{"compound": "Si dangling bond with C, C, N back bonds plus an extra S, near the interface of nitrided SiO₂ and 4H-SiC(112̄0)", "system": "Δz = 0.7 Å into 4H-SiC from interface 2", "method": "HSE", "remark": "one site in one model; shallow levels aren't counted; a lower structure may be missing", "stable charge with the Fermi level at the VBM of 4H-SiC [e]": 0.00, "stable charge with the Fermi level at the CBM of 4H-SiC [e]": -1}